Simulation summary

| Formula | Case | Theory | Remark | Result |
|---|---|---|---|---|
| gas-phase reaction CoCp(CO)2 + Si(CH3)(OSiH3)3 → Co(CH3)(CO)2 + Si(OSiH3)3(cyclo[CHCHCHCHCH]) | second reactant: a molecular model of a methyl; surface modeled: a low-k organosilicate | transition-state theory with Eckart tunneling on PW6B95-D3(BJ)//ωB97X-D3(BJ) | not checked against measurements; needs a change of spin, so may be far slower | base-10 logarithm of the bimolecular rate constant in cm³ molecule⁻¹ s⁻¹ for the triplet path at 100 °C in the high-pressure limit -50.1; base-10 logarithm of the bimolecular rate constant in cm³ molecule⁻¹ s⁻¹ for the triplet path at 200 °C in the high-pressure limit -42.9; base-10 logarithm of the bimolecular rate constant in cm³ molecule⁻¹ s⁻¹ for the triplet path at 300 °C in the high-pressure limit -38.1; base-10 logarithm of the bimolecular rate constant in cm³ molecule⁻¹ s⁻¹ for the triplet path at 400 °C in the high-pressure limit -34.7 |
| gas-phase reaction C6H5NH2 + SiF(OSiH3)3 → HF + Si(OSiH3)3(NHC6H5) | second reactant: a molecular model of a fluoride; surface modeled: silica | transition-state theory with Eckart tunneling on PBE0-D3(BJ)//ωB97X-D3(BJ) | not checked against measurements | log10 of the high-pressure-limit rate constant (cm³ molecule⁻¹ s⁻¹) at 100 °C -30.7; log10 of the high-pressure-limit rate constant (cm³ molecule⁻¹ s⁻¹) at 200 °C -27.9; log10 of the high-pressure-limit rate constant (cm³ molecule⁻¹ s⁻¹) at 300 °C -26.0; log10 of the high-pressure-limit rate constant (cm³ molecule⁻¹ s⁻¹) at 400 °C -24.6 |
| the gas-phase protolysis WH2Cp2 + HCOOH → WH(HCOO)Cp2 + H2 | - | transition-state theory with Eckart tunneling on r2SCAN-D4//ωB97X-D3(BJ) | the same calculation in ωB97M-V missed its lab check on rates | log10 of the high-pressure-limit rate constant (cm³ molecule⁻¹ s⁻¹) at 100 °C -33.5; log10 of the high-pressure-limit rate constant (cm³ molecule⁻¹ s⁻¹) at 200 °C -29.3; log10 of the high-pressure-limit rate constant (cm³ molecule⁻¹ s⁻¹) at 300 °C -26.6; log10 of the high-pressure-limit rate constant (cm³ molecule⁻¹ s⁻¹) at 400 °C -24.6 |
| homogeneous gas-phase protolytic reaction between SiCl₄ and HN(CH₃)₂ producing SiCl₃N(CH₃)₂ and HCl | - | transition-state theory with Eckart tunneling on ωB97M-V//ωB97X-D3(BJ) | this method missed its lab check on rates | log10 of the high-pressure-limit rate constant (cm³ molecule⁻¹ s⁻¹) at 100 °C -19.5; log10 of the high-pressure-limit rate constant (cm³ molecule⁻¹ s⁻¹) at 200 °C -18.4; log10 of the high-pressure-limit rate constant (cm³ molecule⁻¹ s⁻¹) at 300 °C -17.7; log10 of the high-pressure-limit rate constant (cm³ molecule⁻¹ s⁻¹) at 400 °C -17.2 |
| gas-phase reaction HfCpCl3 + Si(OSiH3)3 → HfCpCl2 + SiCl(OSiH3)3 | second reactant: a molecular model of an E′ centre, which is a threefold Si with an unpaired electron; surface modeled: silica | transition-state theory with Eckart tunneling on PBE0-D3(BJ)//ωB97X-D3(BJ) | not checked against measurements; overstated, as the saddle lies below the reactants; strong spin-orbit coupling is left out | log10 of the high-pressure-limit rate constant (cm³ molecule⁻¹ s⁻¹) at 100 °C -17.7; log10 of the high-pressure-limit rate constant (cm³ molecule⁻¹ s⁻¹) at 200 °C -17.6; log10 of the high-pressure-limit rate constant (cm³ molecule⁻¹ s⁻¹) at 300 °C -17.6; log10 of the high-pressure-limit rate constant (cm³ molecule⁻¹ s⁻¹) at 400 °C -17.5 |
| vapor-phase conversion of WCl₅ to W((CH₃)₃CNH)Cl₄ by protonolysis with (CH₃)₃CNH₂ (byproduct HCl) | - | transition-state theory with Eckart tunneling on r2SCAN-D4//ωB97X-D3(BJ) | the same calculation in ωB97M-V missed its lab check on rates; strong spin-orbit coupling is left out | log10 of the high-pressure-limit rate constant (cm³ molecule⁻¹ s⁻¹) at 100 °C -16.5; log10 of the high-pressure-limit rate constant (cm³ molecule⁻¹ s⁻¹) at 200 °C -16.2; log10 of the high-pressure-limit rate constant (cm³ molecule⁻¹ s⁻¹) at 300 °C -16.0; log10 of the high-pressure-limit rate constant (cm³ molecule⁻¹ s⁻¹) at 400 °C -15.8 |
| gas-phase reaction HfCpCl3 + cyclo[NHSiH2NHSiH2] → Hf(cyclo[NSiH2NHSiH2])CpCl2 + HCl | second reactant: a molecular model of a silazane ring of two Si; surface modeled: silicon nitride | transition-state theory with Eckart tunneling on PBE0-D3(BJ)//ωB97X-D3(BJ) | not checked against measurements; a structure keeps a stray imaginary mode; a lower saddle may exist | log10 of the high-pressure-limit rate constant (cm³ molecule⁻¹ s⁻¹) at 100 °C -21.6; log10 of the high-pressure-limit rate constant (cm³ molecule⁻¹ s⁻¹) at 200 °C -20.4; log10 of the high-pressure-limit rate constant (cm³ molecule⁻¹ s⁻¹) at 300 °C -19.6; log10 of the high-pressure-limit rate constant (cm³ molecule⁻¹ s⁻¹) at 400 °C -19.0 |
| formation of IrH(Me-amd)(SiH₃)(CO)₂ from Ir(Me-amd)(CO)₂ and SiH₄ by gas-phase oxidative addition | Me-amd: N,N'-dimethylacetamidinate | transition-state theory with Eckart tunneling on PW6B95-D3(BJ)//ωB97X-D3(BJ) | the same calculation in ωB97M-V missed its lab check on rates; may be far slower at low pressure | log10 of the high-pressure-limit rate constant (cm³ molecule⁻¹ s⁻¹) at 100 °C -21.2; log10 of the high-pressure-limit rate constant (cm³ molecule⁻¹ s⁻¹) at 200 °C -19.6; log10 of the high-pressure-limit rate constant (cm³ molecule⁻¹ s⁻¹) at 300 °C -18.6; log10 of the high-pressure-limit rate constant (cm³ molecule⁻¹ s⁻¹) at 400 °C -17.8 |